{"formula": "YTiO3", "sg": "Pm-3m", "case": "on the lattice of YAlO3", "xc": "DFT-PBEsol", "density of states within about 0.2 eV of the Fermi energy [states/eV per atom]": 0.314}